Simulation summary

DFT (PBEsol) predicts that Pt at the Pd position in PdSrSi (P2₁3) (1/16 substitution) has a substitution energy of -0.66 eV. MACE-MPA-0 (machine-learned potential) gives Hf at the Ti position in CuMoTiZr (F4̄3m) (1/8 substitution) a substitution energy of -0.04 eV. hybrid DFT (HSE06) predicts that Ir at the Si position in thortveitite (scandium disilicate) (C2/m) (1/8 substitution) has a substitution energy of 8.86 eV. r2SCAN+rVV10 gives Se at the Ru position in FeSi-type ruthenium monosilicide (P2₁3) (1/16 substitution) a substitution energy of 4.27 eV.